Simulation summary

Li4SeS in P4/mmm, #123 / PBE+D3(BJ) (remark: doubtful: it includes the strain energy of another functional's geometry) / energy of mixing ΔE_mix (reference states: Li2Se and Li2S, both in space group Fm-3m): 6.901 meV per atom